DFT results

* a-SiO2 terminated by OH at an areal density of 4.1 nm⁻², gain peak (mostly the antisymmetric Si-O stretch of O bonded to two Si) in the infrared difference spectrum (after less before, reacting groups only, field normal to the surface, 20 cm-1 line width) of the step O-H* + SiMe3(OEt) → O-SiMe2(OEt)* + CH4, 1.5 nm² surface cell: r2SCAN+rVV10 (remark: such values missed their lab check in r2SCAN+rVV10; one small patch, and a learned potential made the glass; the product may have lower forms) ν̃_harm 1120 cm-1